r²SCAN predicts that cubic ScPb2BiO6 (Fm-3m) has an energy of formation of -1.7 eV/atom.
LDA gives tetragonal GeSi5N8 (I-4) (at 12 GPa) a mean electronic relative permittivity of 4.760, a long-wavelength refractive index (mean over directions) of 2.182 and a birefringence (extraordinary less ordinary index) of -0.002.
r²SCAN gives rhombohedral HfTi4V2N7 (R3m) (remark: doubtful: it includes the strain energy of another functional's geometry) an energy of formation of -1.7 eV/atom.
PBEsol predicts that wurtzite AlP (P63mc) has a volume of 20 Å³/atom.
RPBE gives W3Ag (P2/m) a density of states within about 0.2 eV of the Fermi level of 0.665 states/eV per atom and a mean Fermi velocity of 3.678 10⁵ m/s.
PBEsol gives hexagonal Ti2SiGe (P-6m2) a mean Fermi velocity of 3.048 10⁵ m/s.
MS2 gives In2AlP2As (P3m1) a mean electron mass of 0.10 m_e.
PBE predicts that Hg2SSe (R-3m) (remark: without LO-TO splitting) has a top optical phonon of 167 cm-1.